Pd2Ni5 (C2/m) was studied in LDA, where its lattice constant a equals 8.347 Å, its lattice constant b equals 2.566 Å, its lattice constant c equals 7.450 Å, its density equals 10.57 g/cm³, its mean distance to the nearest neighbour equals 2.424 Å and its β of the conventional cell equals 94.37 °.
Sn3SiGe4 (P-43m) was studied in LDA, where its lattice constant a equals 5.915 Å.
As substituting for Se (next to 3 Nb) in NbWSe2Te2 (P3m1) (12.5% As) was studied in rev-vdW-DF2, where its lattice constant a equals 3.485 Å, its lattice constant c equals 13.43 Å, its mean distance from the doped site to its 3 nearest neighbours equals 2.557 Å and its change in volume per atom equals -0.052 %.
Within rev-vdW-DF2, MnOF (Pnma) is found to have a lattice constant a of 11.33 Å, a lattice constant b of 3.718 Å, a lattice constant c of 3.237 Å, a density of 4.381 g/cm³, a mean distance to the nearest neighbour of 1.900 Å and a mean spacing of the layers of 5.664 Å.
Pt incorporated on the Ni sublattice (PtNi) in Ni2Cu3 (R-3m) (12.5% Pt doping) was studied in PBEsol, where its lattice constant a equals 2.503 Å, its lattice constant c equals 30.79 Å, its mean distance from the doped site to its 12 nearest neighbours equals 2.531 Å and its change in volume per atom equals 2.580 %.
Within PBEsol, O incorporated on the H sublattice (OH) in SrCaH4 (P4/mmm) (6.25% O doping) is found to have a lattice constant a of 3.942 Å, a lattice constant c of 5.605 Å, a mean distance from the doped site to its 10 nearest neighbours of 2.658 Å and a change in volume per atom of -0.045 %.
W2Mo2S5Se3 (Cm) was studied in r²SCAN+D3(BJ), where its lattice constant a equals 12.76 Å, its lattice constant b equals 3.222 Å, its lattice constant c equals 11.14 Å, its density equals 6.999 g/cm³, its mean distance to the nearest neighbour equals 2.429 Å and its β of the conventional cell equals 97.63 °.
alpha-Sr3P2O8 was studied in r2SCAN, where its lattice constant a equals 5.394 Å and its lattice constant c equals 19.82 Å. As measured, it has a = 5.388, c = 19.786 Å (palmierite).
Within PBEsol, Ga incorporated on the Ti sublattice (GaTi) in Sr3HfTi2O9 (Cmmm) (sublattice concentration 1/4) is found to have a lattice constant a of 5.595 Å, a lattice constant b of 16.78 Å, a lattice constant c of 3.993 Å, a mean distance from the doped site to its 6 nearest neighbours of 1.987 Å and a change in volume per atom of 0.147 %.
Within r2SCAN, GaB6As (C2) is found to have a lattice constant a of 10.51 Å, a lattice constant b of 12.92 Å and a lattice constant c of 6.270 Å.
Within PBE+D3(BJ), AlBNP (P-6m2) is found to have a lattice constant a of 3.157 Å, a lattice constant c of 6.515 Å, a density of 2.445 g/cm³, a mean distance to the nearest neighbour of 1.823 Å and a mean distance from Al to its 3 nearest neighbours of 1.823 Å.
rock salt NaCl was studied in PBE, where its lattice constant a equals 5.702 Å. In the lab, it shows a = 5.64 Å (halite).
tungstenite (WS2) (P63/mmc) was studied in rev-vdW-DF2, where its lattice constant a equals 3.170 Å, its lattice constant c equals 12.40 Å, its density equals 7.631 g/cm³, its mean distance to the nearest neighbour equals 2.416 Å and its mean spacing of the layers equals 6.201 Å. Measurements on it find a = 3.154, c = 12.362 Å (tungstenite) and a density of 7.5 g/cm³ (C7).
Within LDA, Al2InGaO6 (P-3m1) is found to have a lattice constant a of 3.139 Å and a lattice constant c of 11.73 Å.
In incorporated on the Si sublattice (InSi) in EuGe2-type CaSi2 (sublattice concentration 1/18) was studied in PBE, where its lattice constant a equals 3.934 Å, its lattice constant c equals 4.953 Å, its mean distance from the doped site to its 3 nearest neighbours equals 2.577 Å and its change in volume per atom equals 2.577 %.
Ga incorporated on the Zn sublattice (GaZn) in Cu2ZnO4 (Fddd) (sublattice concentration 1/4) was studied in PBEsol, where its lattice constant a equals 7.661 Å, its lattice constant b equals 7.685 Å, its lattice constant c equals 10.34 Å, its mean distance from the doped site to its 4 nearest neighbours equals 1.872 Å and its change in volume per atom equals -0.214 %.
Cl incorporated on the S sublattice (ClS) in Sr4SSe3 (R-3m) (sublattice concentration 1/4) was studied in PBEsol, where its lattice constant a equals 4.343 Å, its lattice constant c equals 42.46 Å, its mean distance from the doped site to its 6 nearest neighbours equals 3.114 Å and its change in volume per atom equals -0.361 %.
HfTi3N4 (Cmmm) was studied in PBEsol, where its lattice constant a equals 6.054 Å, its lattice constant b equals 8.579 Å and its lattice constant c equals 3.040 Å.
Within PBE, Zn substituting for Al in Hf2CuAl3 (R-3m) (1 in 12) is found to have a lattice constant a of 5.266 Å, a lattice constant c of 12.48 Å, a mean distance from the doped site to its 6 nearest neighbours of 2.596 Å and a change in volume per atom of -0.288 %.
Cd3S2Se (P3m1) was studied in PBE, where its lattice constant a equals 4.256 Å, its lattice constant c equals 10.44 Å, its density equals 4.871 g/cm³, its mean distance to the nearest neighbour equals 2.586 Å and its shortest distance between two atoms equals 2.565 Å.
Heusler TiCo2Sn was studied in PBEsol, where its lattice constant a equals 6.004 Å, its density equals 8.731 g/cm³, its mean distance to the nearest neighbour equals 2.600 Å and its shortest distance between two atoms equals 2.600 Å. In the lab, it shows a = 6.077 Å (Heusler) and a density of 8.49 g/cm³ (AlCu2Mn type, X-ray density).
Bi incorporated on the Te sublattice (BiTe) in CdHgSTe (R3m) (sublattice concentration 1/7) was studied in PBEsol, where its lattice constant a equals 4.346 Å, its lattice constant c equals 21.73 Å, its mean distance from the doped site to its 4 nearest neighbours equals 2.796 Å and its change in volume per atom equals 0.320 %.
TiP-type HfP was studied in r2SCAN, where its lattice constant a equals 3.665 Å and its lattice constant c equals 12.35 Å. Experiment gives it a = 3.65 Å (hexagonal).
Within PBEsol, hexagonal La2O3 is found to have a lattice constant a of 3.910 Å, a lattice constant c of 6.045 Å, a density of 6.760 g/cm³, a mean distance to the nearest neighbour of 2.421 Å and a shortest distance between two atoms of 2.351 Å. As measured, La2O3 (P-3m1) has a = 3.939, c = 6.128 Å (A-type) and a density of 6500 kg/m³, or 6.5 g/cm³.